Ge3PbSi2(100) surface [I-4m2, #119] (6.2 Å film) was studied in DFT (LDA) (remark: doubtful: it includes the strain energy of another functional's geometry), where its specific surface energy equals 0.9 J/m^2.